Calculations on InMo3Se3 (P63/m) with r2SCAN+rVV10 yield a volume per atom of 21.9 Å³ per atom. With GW (G₀W₀@HSE06), we obtain for CuHg2BSe4 (I-4) (start: HSE06) a theoretical Eg of 0.66 eV.